Calculated properties

Q: What does LAK give for HfTa₄C₅ (space group Immm) (+1% axial strain in the [001] direction)?
A: The density of states within about 0.2 eV of the Fermi energy is 0.249 states/eV per atom.

Task: estimate the RPBE result for anti-CdCl2-type Cs2O (space group R-3m) (-2.25% biaxial strain in the (0001) plane) (remark: doubtful: it relaxed to a cell whose proportions differ from the given one's by over 8%).
Answer: energy relative to the unstrained structure 3.488 meV atom⁻¹ and average in-plane stress (tensile positive) -0.506 GPa